The (100) facet of Cu4Ni4Rh (I4/mmm) (7.6 Å thick) was studied in r2SCAN+rVV10, where its magnetic moment equals 0.4 Bohr magnetons per atom.